Se on Si's site next to Sn on Si's site in diamond cubic Si (space group Fd-3m) (charge +1, spin 1/2, about C3v symmetry) was studied in hybrid DFT (HSE06) (remark: probably depends on the cell's size), where its total spin-up minus spin-down population of the Se atoms equals 0.03 electrons, its total spin-up minus spin-down population of the Si atoms equals 0.91 electrons and its total spin-up minus spin-down population of the Sn atoms equals 0.06 electrons.